Task: estimate the ωB97X-D3(BJ) result for gaseous InCl3(OH2)⁺ (doublet, cation of: aquatrichloroindium).
Answer: shortest central atom–ligand distance d(In–Cl) 2.237 Å, longest centre–ligand distance r_max(In–Cl) 2.383 Å, r(In-O) 2.195 Å, smallest Cl–In–Cl valence angle 68 degrees, largest angle subtended at In by two Cl atoms 139 degrees and smallest Cl–In–O bond angle 100 degrees

Task: estimate the ωB97X-D3(BJ) result for gaseous InCl2(PH3)⁻ (singlet, anion of: dichloro(phosphine)indium).
Answer: shortest central atom–ligand distance d(In–Cl) 2.563 Å, longest centre–ligand distance r_max(In–Cl) 2.579 Å, r(In-P) 3.312 Å, θ_Cl-In-Cl 97 degrees, smallest Cl–In–P bond angle 67 degrees and largest Cl–In–P bond angle 75 degrees

Task: estimate the PBE0-D3(BJ) result for gaseous InCl2(OMe).
Answer: shortest In-Cl distance, centre to ligand 2.292 Å, maximum In-Cl distance between the central atom and its ligands 2.310 Å, d(In-O), centre to ligand 1.957 Å, partial charge on the central In from IAO population analysis 1.15 e and net Bader charge on the In center 1.70 e